r2SCAN run on trigonal TaSnS₄ [P3m1] finished: volume = 22 Å³/atom
r2SCAN+rVV10 run on monoclinic BeRbCsSiTe₄ [C2] finished: density = 4.36 g/cm³, energy above competing phases = 17 meV/atom, cohesive energy = 3.26 eV/atom
r2SCAN run on tetragonal Na₁₃K₂ [P4₂/mnm] finished: formation energy = 0.0 eV/atom
r2SCAN run on rhombohedral Bi₃K₄SbO₁₂ [R-3] finished: density = 5.46 g/cm³, energy above competing phases = 2 meV/atom, cohesive energy = 3.76 eV/atom
r2SCAN run on Ge3Si9N16 [P-6] finished: volume = 11 Å³/atom
r2SCAN+rVV10 run on orthorhombic ZnSbO₃F [Pca2₁] finished: bulk modulus = 149 GPa
r2SCAN run on Rb3Ac2AuS4 [P21/m] finished: calculated band gap = 1.3 eV
r2SCAN run on hexagonal Sc₄NaAs₂Te₃ [P6₃/mmc] finished: surface energy of the lowest termination of the easiest face = 0.51 J/m², work function of the lowest termination of the easiest face = 1.61 eV
r2SCAN+U run on monoclinic Ni₁₂Mg₁₁CuO₂₄ [Cm] finished: magnetic moment = 0.0 μB/atom
r2SCAN run on hexagonal GaInSc₆ [P-6m2] finished: density = 4.26 g/cm³, energy above competing phases = 24 meV/atom, cohesive energy = 4.05 eV/atom, states at Fermi level = 0.74 per eV per atom
r2SCAN+D4 run on rhombohedral Ti₂N₃H₂ [R-3m] finished: magnetic moment = 0.0 μB/atom
r2SCAN run on rhombohedral Ta₄Ag₃LiO₁₂ [R3c] finished: magnetic moment = 0.0 μB/atom
HSE06 with spin-orbit coupling where it matters, at 300 K run on monoclinic Ga₄Ge₃O₁₂ [C2/m], carriers: electrons finished: density-of-states mass of the electrons in HSE06 = 0.28 mₑ
r2SCAN+rVV10 run on monoclinic HfY₂CaSe₆ [C2/m], treated as non-magnetic finished: density = 5.16 g/cm³, cohesive energy = 5.39 eV/atom
r2SCAN+U run on monoclinic V₇ZnO₁₇ [P2] (remark: the magnetic order is undecided) finished: largest atomic moment = 0.67 μB, magnetisation = 0.09 T, lead of parallel spins over the best other order = -1 meV per magnetic atom
r2SCAN+rVV10 run on rhombohedral BC₂N [R3m] finished: formation energy = -0.5 eV/atom
HSE06 run on Sr5TaSbN4 [P4/nmm] finished: calculated band gap = 2.0 eV
r2SCAN run on tetragonal V₉Hf₇Si₈ (2 2 1) [P4mm] finished: surface energy = 2.4 J/m2
r2SCAN run on monoclinic Nb₄Sn₇O₂₄ (2 1 -3) [P2/m] finished: surface energy = 1.4 J/m2
r2SCAN run on Zr2Si3Te [Cmcm], (010) surface finished: work function = 4.9 eV
r2SCAN+rVV10 run on trigonal BaSe₃S₄ [P3] finished: volume = 28 Å³/atom
r2SCAN+U, scaled to measurement run on Mg13Zn7Sb4O28F4 [I-42m], ion: Mn2+, site: Mg finished: energy of Mn²⁺'s emission from r2SCAN+U = 2.66 eV
r2SCAN run on orthorhombic Ni₅Co₆Lu₅ [Imm2], neutral vacant Ni site finished: change of the net moment by a vacancy = -0.26 μB
r2SCAN run on cubic Zn₄Cu₄Ca₃ (1 1 0) [I-43m] finished: surface energy = 1.1 J/m2